First-principles data

HSE06 run on B replacing the dangling-bond Ge (backed by two Ge and one O) near HfO2 on Ge(001), 0.3 Å from the bottom HfO2/Ge(001) interface (interface 2), on the Ge side (remark: one site in one model) finished: net spin moment (charge state -2) = 2 μB, length of the B atom's shortest bond, to Ge (charge state -2) = 1.993 Å, intrinsic atomic orbital (IAO) charge of the B atom (charge state -2) = -0.45 e, largest Hirshfeld spin of one atom, on B (charge state -2) = 1.01 μB
HSE06 run on Ti on Si's site near the interface of SiO2 on Si(001) (model 3), a-SiO2 side, 1.6 Å from interface 2, site with 4 O nearest neighbors (remark: one site in one model) finished: net spin moment (charge state 0) = 0.00 μB, length of the Ti atom's shortest bond, to O (charge state 0) = 1.769 Å, intrinsic atomic orbital (IAO) charge of the Ti atom (charge state 0) = 1.57 e
HSE06 run on interstitial carbon near the 4H-SiC(1-100)/SiO2 interface, 1.0 Å into the amorphous SiO2 from interface 2, bonded to 1 C + 1 O at charge +2, bonded to 1 C + 1 O + 1 Si at charge -2 (remark: one site in one model) finished: net spin moment (charge state -1) = 1 μB, length of the C atom's shortest bond, to O (charge state -1) = 1.315 Å, intrinsic atomic orbital (IAO) charge of the C atom (charge state -1) = -0.17 e, largest Hirshfeld spin of one atom, on C (charge state -1) = 0.42 μB
HSE06 run on interstitial O near the interface of amorphous HfO2 on amorphous In2O3, 2.5 Å into the amorphous HfO2 from interface 1, bonded to 2 Hf + 1 O at charge +2, bonded to 3 Hf at charge -2 (remark: one site in one model) finished: net spin moment (charge state 0) = 0.00 μB, length of the O atom's shortest bond, to O (charge state 0) = 1.457 Å, intrinsic atomic orbital (IAO) charge of the O atom (charge state 0) = -0.36 e
HSE06 run on H_i in the interfacial region of Al2O3 on Ge(001), 0.7 Å into the amorphous Al2O3 from interface 1, the upper (001) face of Ge against Al2O3, bonded to 1 O at charge +1, bonded to 1 O at charge -1 (remark: one site in one model; the H stays a proton, with its electrons on the stack's own atoms; its depth differs with its charge) finished: net spin moment (charge state -1) = 0.00 μB, length of the H atom's shortest bond, to O (charge state -1) = 0.959 Å, intrinsic atomic orbital (IAO) charge of the H atom (charge state -1) = 0.42 e
HSE06 run on V_N–H complex near the SiO2/polar GaN interface, interface 1 (SiO2 on Ga-polar GaN(0001)), 3.9 Å into the GaN (remark: one site in one model) finished: net spin moment (charge state +1) = 1 μB, length of the H atom's shortest bond, to Ga (charge state +1) = 1.741 Å, intrinsic atomic orbital (IAO) charge of the H atom (charge state +1) = -0.14 e, largest Hirshfeld spin of one atom, on Ga (charge state +1) = 0.23 μB
HSE06 run on Mn_ad on free-standing ML 2H-WSe2 (remark: such sites, shapes and spins missed their lab check) finished: net spin moment (charge +1) = 6 μB, distance from the Mn atom to its nearest neighbour, Se (charge +1) = 2.74 Å, height of the Mn atom above the sheet's outer atomic plane (charge +1) = 1.93 Å, Bader charge of the Mn atom (charge +1) = 0.78 e, net spin moment (charge 0) = 5 μB, distance from the Mn atom to its nearest neighbour, Se (charge 0) = 3.35 Å
HSE06 run on Si on Ga's site with added H near the interface of pseudomorphic Al0.25Ga0.75N on GaN(0001), 3.6 Å into the GaN from interface 1, the Ga face, (0001), of GaN against Al0.25Ga0.75N (remark: one site in one model; the passivant doesn't stay bonded at the defect) finished: net spin moment (charge state +1) = 1 μB, largest Hirshfeld spin of one atom, on H (charge state +1) = 0.34 μB
HSE06 run on an As vacancy near the interface of Al2O3 on cation-terminated In0.5Ga0.5As(001), 7.9 Å into the In0.5Ga0.5As from interface 1, the upper cation-terminated (001) face of In0.5Ga0.5As against Al2O3, at a site bonded to 2 Ga + 2 In (remark: one site in one model) finished: net spin moment (charge state 0) = 1 μB, shortest distance across the vacancy, In-In (charge state 0) = 3.02 Å, largest Hirshfeld spin of one atom, on Ga (charge state 0) = 0.34 μB
HSE06 run on Si vacancy near the interface of a Hf0.5Zr0.5O2/SiO2 stack on Si(001), site coordinated to 4 Si in the Si layer, 7.2 Å below its upper (001) interface with SiO2 (interface 1) (remark: one site in one model) finished: net spin moment (charge state 0) = 0.00 μB, shortest distance across the vacancy, Si-Si (charge state 0) = 2.97 Å
HSE06 run on Ge monovacancy near the interface between SiO2 and Ge(001), 7.7 Å from interface 1 into the Ge, bonded to 4 Ge atoms (remark: one site in one model) finished: net spin moment (charge state -4) = 0.00 μB, shortest distance across the vacancy, Ge-Ge (charge state -4) = 3.04 Å
HSE06+D3(BJ) run on V_O–2F complex near the a-Al2O3/monolayer WSe2 interface, 1.7 Å from interface 1 on the amorphous Al2O3 side (remark: one site in one model) finished: net spin moment (charge state 0) = 0.00 μB
HSE06 run on C on O's site with added F near the interface of amorphous SiO2 on amorphous InGaZnO4, 4.0 Å into the amorphous InGaZnO4 from interface 1 (remark: one site in one model) finished: net spin moment (charge state +3) = 0.00 μB
HSE06-D3(BJ) on r²SCAN+rVV10 geometries run on one Br atom on free-standing graphene with a divacancy whose 4 rim atoms are replaced by N and O in turn, in its as-landed position finished: net spin moment = 1 μB
HSE06 run on interstitial O near the interface of amorphous HfO2 on amorphous InGaZnO4, 3.8 Å into the amorphous HfO2 from interface 1, bonded to 3 Hf at charge +2, bonded to 1 Ga + 2 Hf + 1 In at charge -2 (remark: one site in one model; the defect moves or rebonds away from this site) finished: net spin moment (charge state +2) = 0.00 μB, length of the O atom's shortest bond, to Hf (charge state +2) = 2.023 Å, intrinsic atomic orbital (IAO) charge of the O atom (charge state +2) = -0.79 e
HSE06 run on Ga DB (3 N back-bonds) with Ge on the Ga site, Si3N4 on polar Al0.25Ga0.75N, near-interface, cation-polar (0001) Al0.25Ga0.75N/Si3N4 interface #1, site 0.6 Å into Al0.25Ga0.75N (remark: one site in one model) finished: net spin moment (charge state +2) = 0.00 μB, length of the Ge atom's shortest bond, to N (charge state +2) = 1.829 Å, intrinsic atomic orbital (IAO) charge of the Ge atom (charge state +2) = 1.29 e